With DFT-r2SCAN, we obtain for cubic CuBaGe (space group P2$_1$3, cubic) a magnitude of e²qQ/h at the Cu site of 30.9 MHz, a highest Cu NQR frequency of 15.5 MHz, an electric field gradient V$_{zz}$ at Ge of 1.67 ×10²¹ V/m², a quadrupole asymmetry parameter for germanium of 0.00, a magnitude of e²qQ/h at the Ge site of 7.90 MHz and a highest Ge NQR frequency of 1.32 MHz.

Calculations on tetragonal PdRuYGe$_2$ (space group I-4m2, tetragonal) with DFT-r2SCAN yield a magnitude of e²qQ/h at the Ge site of 24.6 MHz and a highest Ge NQR frequency of 4.03 MHz.